Computed values

Y<sub>2</sub>Ru<sub>2</sub>Ga<sub>3</sub> intermetallic [C2/m, No. 12] by r2SCAN -> average distance from the Ru site to its 10 nearest neighbors 2.787 angstrom
ruthenium nickel silicide (RuNi<sub>7</sub>Si<sub>8</sub>) [Cm, No. 8] by r2SCAN -> average distance from the Ru site to its 10 nearest neighbors 2.529 angstrom
CoPtRu6Si8 [Pm, #6] by PBEsol -> average distance from the Ru site to its 10 nearest neighbors 2.626 angstrom
ruthenium germanide (RuGe) [C2/m, No. 12] by PBEsol -> average distance from the Ru site to its 10 nearest neighbors 2.643 angstrom